DFT results

According to transition-state theory on PBE0-D3(BJ) on r²SCAN+rVV10 geometries, one Cl2 molecule in amorphous-phase SiO<sub>2</sub> (remark: not checked against measurements; a learned potential made the glass; may hold only below about 10^2 Pa; uncertain by an order of magnitude or more; a real film may be far more permeable) has a base-10 logarithm of the dilute-gas permeability P in mol/(m s Pa) at 25 °C, median across 5 cells of -38.9.
According to hybrid DFT (HSE06), a P atom occupying a Si lattice site complexed with a C self-interstitial in 4H-silicon carbide (4H polytype, charge +1, spin 1, on the hexagonal site of Si, about Cs symmetry, nucleus: C with 1 P at 1.82 Å and 3 Si at 1.92 to 1.94 Å, 3.3 Å from the atom with the most spin, mean of 2 alike) has a ¹³C hyperfine A-tensor eigenvalue closest to zero of 13.7 MHz, an intermediate-magnitude principal value of the ¹³C hyperfine tensor of 13.7 MHz, an A(¹³C) principal value (largest in magnitude) of 19.0 MHz and a core polarisation term of the ¹³C isotropic HFCC of -1.17 MHz.
At the r²SCAN+rVV10 with PBEsol's Born charges and ε∞ level, perovskite-phase SrTiO<sub>3</sub> with 1 nitrogen and 1 fluorine co-substituted for oxygen in every 8 formula units (lowest-energy config. found, stress = 0, SG P1, pseudocubic a ≤ b ≤ c, single domain, 0 K, const. strain) (remark: this method missed its lab check; functionals disagree on how polar it is; seems to include a switch that may be irreversible; the cell is polar, so this may be a frozen ferroelectric's response; its symmetry isn't settled; omits the quantum motion that keeps real SrTiO3 non-polar) shows a secant permittivity along a between ±1 MV/cm of 174, an induced polarization along the a axis at 1 MV/cm for the stiffer field polarity of 12.81 μC/cm2, a capacitive energy density at an a-axis electric field of 1 MV/cm with the stiffer polarity of 5.01 J/cm³, an induced dipole moment per unit volume along a at 1 MV/cm (softer bias polarity) of 17.84 μC/cm2 and a dielectric energy density under 1 MV/cm applied in the more polarizable sense along a of 5.60 J/cm³.
According to DFT (r2SCAN), a suspended (100)-oriented film, 0.72 nm in thickness, of NiAl (nickel monoaluminide) (#221) (5 atomic planes, Al termination on each side, ordered O adsorption on the top surface at 6.1 atoms nm⁻², [010] transport at 300 K) (remark: not checked against measurements) has a Sharvin conductance per unit width with E<sub>F</sub> shifted by -0.2 eV of 7.40 G₀/nm, a Sharvin conductance per unit width with E<sub>F</sub> shifted by -0.1 eV of 7.35 G₀/nm, a Sharvin conductance per unit width with E<sub>F</sub> shifted by +0.1 eV of 8.34 G₀/nm and a Sharvin conductance per unit width with E<sub>F</sub> shifted by +0.2 eV of 8.37 G₀/nm.
At the DFT (r2SCAN) level, wz-GaN with a cation-site Gd concentration of 33.3% ((0001)-oriented film at 0% biaxial strain, single Ga<sub>32</sub>Gd<sub>16</sub>N<sub>48</sub> special quasirandom structure, monodomain) (remark: the same calculation in r2SCAN+rVV10 missed its lab check) shows an effective piezoelectric coefficient d<sub>33</sub>,f of a clamped film along the film normal of 6.83 pm/V.
At the optB88-vdW//rev-vdW-DF2 level, the reaction Al(dmap)I* → AlI* + dmap* on Al-terminated θ-CuAl2(001) (dmap: 1-dimethylamino-2-propoxide) (remark: the same calculation in rev-vdW-DF2 missed its lab check; DFT didn't follow the whole path) shows an energy barrier for the surface reaction from the adsorbed initial state of 1.23 eV.
According to PBE0-D3(BJ) on r²SCAN+rVV10 geometries, the reaction Si-CH3 + H2O → Si-OH + CH4 of one molecule with one Si-CH3 bond in porous carbon-doped oxide (SiCOH) with a methyl-to-silicon ratio of 2:3 (Si<sub>27</sub>C<sub>18</sub>O<sub>45</sub>H<sub>54</sub> supercell) (min. found across such bonds) (remark: the same calculation in r2SCAN+rVV10 missed its lab check on reaction energies; the glass is a bond-switching model) has an energy of reaction (referenced to the free gas and pristine glass, with the byproduct desorbed to the gas phase, negative when favorable) of -1.17 eV.
According to PBE0-D3(BJ)/SMD//B3LYP-D4, the Si–O bond-breaking reaction between HF and the borosilicate glass model anion Si(OH)<sub>3</sub>-OB(OH)<sub>3</sub>⁻ under aqueous conditions (associative pathway, 3 additional explicit waters, etchant concentration 1 mol/L) (remark: this method missed its lab check; the change with temperature is unreliable) has a log10 of the Eyring rate constant per bond (s⁻¹) at 80 °C and 1 M etchant of 2.5.
At the ωB97M-V/SMD//B3LYP-D4 with no outer waters level, the aqueous conversion of [HfCl3(H2O)5]⁺ (dodecahedral, singlet) to [HfCl3(H2O)3]⁺ (octahedral, singlet) (balanced by liquid water) (remark: not checked against measurements) shows a standard Gibbs energy change at 25 °C of -6.4 kJ/mol.
At the r²SCAN+rVV10 level, the reaction AlCl* + F* + SiCl4(g) → AlCl2* + SiFCl3(g) at a top Al atom (originally bonded to 3 O and 3 F) on fluorinated α-Al<sub>2</sub>O<sub>3</sub>(0001), θ(F) = 15.3 nm⁻² (A = 1.37 nm² per surface cell) (remark: not checked against measurements; a state may be metastable) shows a reaction energy of the ligand uptake step of 0.80 eV.
According to DFT (r2SCAN), the Σ37 (750)[001] symmetric tilt grain boundary in fcc Al has a r<sub>max</sub> of interstitial sites (site centre to nearest nucleus) of 2.29 angstrom.
At the r²SCAN-D4/SMD//B3LYP-D4 level, the aqueous cleavage of the Si-Cl bond of SiCl(OH)2-Cl by water (helped by HF) (3 further explicit waters, etchant at 1 mol/L, associative path) (remark: this method missed its lab check) shows a Gibbs free energy barrier at 25 °C (largest rise from the reactants or any preceding minimum) of 46.5 kJ/mol and a log10 of the Eyring rate constant per bond (s⁻¹) at 25 °C and 1 M etchant of 4.6.
According to DFT (r2SCAN), O interstitial in 3:2:1 (In:Ga:Zn) amorphous In-Ga-Zn oxide (charge -2, as an oxide ion, with O bonded to Ga at 1.80 Å, In at 2.11 Å, In at 2.56 Å) (remark: a learned potential made the glass) has a highest local vibrational mode frequency of the defect (harmonic, frozen host) of 628 cm^-1 and a QTAIM charge of that O atom of -1.26 e.
At the DD-r²SCAN level, a Hf atom occupying an Al lattice site complexed with an Al vacancy in wurtzite aluminum nitride (#186) (energetically preferred configuration in each charge state) (remark: not checked against measurements) shows a charge-state transition level (-/2-) referenced to the VBM of 3.06 eV, a d(E<sub>T</sub> − E<sub>V</sub>)/dp, -1/-2 level of 3 meV/GPa and a d[E<sub>C</sub> − ε(-1/-2)]/dP of 40 meV/GPa.
According to r²SCAN+rVV10, GaN:B (12.5 cat%), layered hexagonal structure with the layers fixed flat (unstressed, disorder represented by a single Ga<sub>42</sub>B<sub>6</sub>N<sub>48</sub> quasirandom cell) has a mean net Bader charge of Ga of 1.69 e, a mean net Bader charge of B of 2.26 e and a mean net Bader charge of N of -1.76 e.
According to rev-vdW-DF2, the reaction CH3CHCH2* → CH3CHCH* + H* on Si-terminated tetragonal MoSi2(112) (remark: not checked against measurements) has a ΔE of reaction with adsorbates at infinite separation of 0.07 eV.
According to PBE0-D3(BJ) on r²SCAN+rVV10 geometries, the reaction Si-H + H2 → Si-H + H2 of one molecule with one Si-H bond in amorphous silicon nitride with 20 at.% incorporated H (SiN:H, simulated as Si<sub>44</sub>N<sub>62</sub>H<sub>26</sub>) (one representative 1.45 Å bond, attacked Si coordinated by 1 H and 3 N, leaving H by 1 Si) (remark: barely checked against measurements; the glass is a bond-switching model; probably about 0.2 eV too low, to judge by coupled cluster on molecules; a higher saddle may lie on the way) has an energy of the activated complex relative to the free gas and the bare glass of 2.59 eV and an E<sub>act</sub> with respect to the molecule's most favorable state next to the bond of 2.16 eV.
According to vdW-DF2, MeNHNH2 adsorbed on bare Cu(111) (undissociated, 1.14 molecules/nm²) has a shortest N-Cu bond length between adsorbate and surface of 2.31 angstrom.
According to B3LYP-D4/C-PCM with no outer waters, the monocation [Ca(C<sub>2</sub>H<sub>3</sub>O<sub>2</sub>)(H<sub>2</sub>O)<sub>6</sub>]⁺ in water solution (dodecahedral, singlet, ligand bound by 2 carboxyl O; ligand, in any protonation state: acetate) has a d<sub>min</sub>(Ca–O_carboxyl) of 2.441 angstrom, a maximum bond length d(Ca–O) to the ligand's carboxyl oxygen of 2.500 angstrom, a shortest Ca–O<sub>w</sub> bond distance of 2.431 angstrom and a length of the longest calcium–water bond of 2.505 angstrom.
At the r²SCAN ΔSCF on r²SCAN+rVV10 geometries level, a Cl atom (bonded to Al, and to In of the surface) of intact adsorbed AlCl3 on bare amorphous InGaZnO4 (coverage 0.86 per nm²) (remark: not checked against measurements; one small patch, and a learned potential made the glass) shows a ΔBE(Cl 2p3/2) vs. Cl bonded to Al in AlCl<sub>3</sub>(g) of -1.67 eV, an initial-state Cl 2p3/2 chemical shift referenced to Al-bonded Cl in the free AlCl<sub>3</sub> molecule of -0.04 eV and a final-state relaxation contribution to the Cl 2p3/2 chemical shift from chlorine bonded to aluminum in the free AlCl<sub>3</sub> molecule of -1.63 eV.
According to HSE06 on r²SCAN geometries, crystalline silicon (Fd-3m) with 3.9×10²⁰ cm⁻³ of antimony impurities occupying 0.781% of the lattice sites (regularly spaced neutral dopants, constrained to the pristine r2SCAN cell, no SO coupling) (remark: not checked against measurements) has an E<sub>F</sub> relative to the CB edge (undoped host, equal number of excess electrons, jellium countercharge) of 0.167 eV.
At the DFT (r2SCAN) level, 4H-SiC (P63mc) doped with aluminum to 1.0×10²¹ cm⁻³ (2.08% of the carbon sites) (charge-neutral periodic doping, hexagonal site bonded to 4 silicon atoms, cell fixed to the undoped r2SCAN lattice, dopant site symmetry 3m, no spin-orbit interaction) (remark: not checked against measurements; another form is close in energy, and other methods may prefer it; the valence band edge is ill-defined) shows a calculated mean energy of the second-lowest minority-spin impurity band in the gap (above the valence band edge) of 1.25 eV, a calculated bottom of the second-lowest minority-spin impurity band in the gap (above the valence band edge) of 1.16 eV, a calculated top of the second-lowest minority-spin impurity band in the gap (above the valence band edge) of 1.33 eV, a filling of the second-lowest minority-spin impurity band in the gap of 50 %, a share on Al of the second-lowest minority-spin impurity band in the gap of 20 % and a contribution from atoms neighbouring the Al impurity to the second-lowest-lying minority-spin defect band in the gap of 31 %.
According to B2GP-PLYP-D3(BJ)//ωB97X-D3(BJ), the gas-phase dissociative ionization e⁻ + InH(OMe) → InH + OCH3⁺ (rearranged) + 2 e⁻ (remark: not checked against measurements) has a thermochemical threshold at 0 K of 9.01 eV.
According to ωB97M-V//r²SCAN+rVV10, HCl on unpassivated Si(111) (2×2) with adatoms and rest atoms (coverage 0.65 per nm², reacted: split into Cl (on Si) and H (on Si), 1 Cl-H bond opened) (remark: the same calculation in r2SCAN+rVV10 missed its lab check; other products may be lower) has an energy change on reactive adsorption of the gas-phase molecule (negative if exothermic) of -2.87 eV.
According to DFT (r2SCAN), a suspended (111)-oriented film, 0.67 nm in thickness, of Ir (iridium) (#225) (3 atomic layers thick, top surface covered by an ordered oxygen overlayer at 7.8 atoms nm⁻², T = 300 K, current ∥ [10-1]) (remark: not checked against measurements; magnetic here, unlike the bulk, perhaps spuriously; functionals differ widely on its moments) has a width-normalised Sharvin conductance G<sub>Sh</sub>/W of 13.1 G₀/nm, a ballistic conductance per unit area of 1.52 ×10¹⁵ S/m², a (G<sub>bal</sub>/A)/(G<sub>bal</sub>/A)_bulk of 0.756, a fraction of bulk conductivity at the same constant scattering time of 0.461, a G↑/(G↑ + G↓) in the ballistic limit (↑ = majority spin) of 54 % and a ballistic conductance ratio G/G<sub>clean</sub> (same crystallographic direction) of 0.721.
According to ωB97M-V//ωB97X-D3(BJ), the gas-phase fragmentation [ZnH(NiPr<sub>2</sub>)]⁺ → [ZnH]⁺ + NiPr<sub>2</sub> (remark: not checked against measurements) has a dissociation energy at 0 K of 3.70 eV.
According to LAK on r²SCAN geometries, an O atom (of a hydroxyl; neighbours Zn at 1.97 Å (which has 4 O), In at 2.15 Å (5 O), Zn at 2.24 Å (4 O); H at 1.005 Å; 1.0 Å from the defect) at interstitial H (charge +1; as a hydroxyl; nearest metals Zn at 2.4 Å, In at 2.5 Å, Zn at 2.6 Å, In at 2.7 Å and Ga at 3.0 Å) in non-crystalline In–Ga–Zn oxide with [In]:[Ga]:[Zn] = 4:2:3 (remark: such values missed their lab check; a learned potential made the glass; the sign means little, as η is near 1) has a ¹⁷O C_Q of -4.90 MHz and an electric field gradient asymmetry parameter of 0.82.
According to DFT (r2SCAN), wurtzite Al0.75Sc0.25N with Lu on 12.5% of the cation sites (stress-free, one quasi-random Al30Sc12Lu6N48 cell, uniform polarization reversal through the layered hexagonal structure) (remark: not checked against measurements) has an energy barrier for polarization reversal of 107.3 meV per formula unit, an end-point energy difference of the switching path (final minus initial) at fixed dopant arrangement of 7.6 meV per formula unit and a c-axis spontaneous polarization, half the polarization change on switching of 105.2 μC/cm2.
According to HISS + one-dimensional multiphonon theory with HSE06 coupling, a W atom occupying a Zr lattice site in monoclinic zirconia (overall spin moment 1 μB when the defect charge is +1, 2 μB when it is 0) (remark: from an extrapolated curve; other routes probably dominate; such values missed their lab check badly, and real capture can be far faster) has an electron-capture cross section of the +1 charge state at 300 K, direct multiphonon process of 3.2e-17 cm².
At the r²SCAN+rVV10 level, wz-Al<sub>0.67</sub>Sc<sub>0.33</sub>N with a cation-site Lu concentration of 2.08% (cell relaxed to zero stress, single Al<sub>31</sub>Sc<sub>16</sub>LuN<sub>48</sub> SQS, lowest-energy polarization inversion path found with no imposed uniformity, 48 f.u.) (remark: not checked against measurements) shows an energy barrier for polarization reversal of 64.8 meV per formula unit.
At the r²SCAN+rVV10 level, a single Pt adatom on the Pt(111) surface (remark: the program warned about an electronic state) shows a d<sub>TS</sub>(ad–Pt), shortest, lowest-barrier hop of 2.49 angstrom, an adatom z coordinate at the saddle point of the easiest hop, with the clean surface's topmost atom at z = 0 of 1.88 angstrom, a Bader charge at the saddle point for the most favorable hop of -0.03 e and an abs(μ<sub>spin</sub>) on the adatom (Hirshfeld, easiest-hop saddle) of 0.00 μ_B.
At the HSE06 on r²SCAN+rVV10 geometries level, the polar Pca2₁ phase of ZrO<sub>2</sub> with 12.5 cat.% Ti ((001) film, 0% epitaxial strain, one Zr<sub>28</sub>Ti<sub>4</sub>O<sub>64</sub> SQS supercell) (remark: not checked against measurements) shows a calculated E<sub>gap</sub> (counting any defect levels) of 4.61 eV.